HSE12 predicts that Sc3NO3 (P21/m) has a calculated minimum direct band gap of 2.885 eV.
N12-SX predicts that KCdSbCl6 (P312) has a calculated minimum direct band gap of 4.381 eV.